First-principles data

## the reaction Ni(tmeda)Cl2(g) + HCHO(g) → Ni(s) + tmeda(g) + CO(g) + 2 HCl(g), tmeda: tetramethylethylenediamine
RPBE//rev-vdW-DF2 results
remark: this method missed its lab check, putting depositions too far uphill
electronic energy of reaction: 0.67 eV
reaction Gibbs energy at 200 °C with all gaseous species at partial pressures of 1 bar: -1.09 eV
reaction Gibbs energy at 300 °C with all gaseous species at partial pressures of 1 bar: -1.40 eV
reaction Gibbs energy at 400 °C with all gaseous species at partial pressures of 1 bar: -1.71 eV